SeO3 in P-42_1c, No. 114 by r2SCAN → median energy of the optical transitions 8.164 eV
AlCu9NiCo in P3m1, No. 156 by PBEsol → net moment 0.1 μB per atom